Calculated properties

Compound  Space group  Method  Ni–Br nearest-neighbor distance [angstrom]  Li–Br nearest-neighbor distance [angstrom]
Br$_{4}$Li$_{2}$Ni  Cmmm  r²SCAN+U  2.58  2.70